r²SCAN+rVV10 predicts that the (001) orthorhombic VCr2Pt8 surface (Immm) (11.5 Å thick) has a workfunction of 5.02 eV.

r²SCAN+D4 predicts that a sheet of orthorhombic AgC4N3 (Ima2) (layer count 1) has an electron affinity (EA) of 2.24 eV.